DFT results

With r²SCAN+rVV10, we obtain for SiMe3(NMe2) adsorbed on α-quartz SiO2(0001) with 9.7 F per nm² (not dissociated, surface concentration 0.70E14 cm-2) a shortest N(adsorbate)-Si(surface) bond length of 2.05 angstrom, a largest-magnitude change in Si-N bond length on adsorption (signed) of 0.119 angstrom, a largest-magnitude change in C-N bond length on adsorption (signed) of 0.039 angstrom and a largest-magnitude change in Si-C bond length on adsorption (signed) of -0.019 angstrom.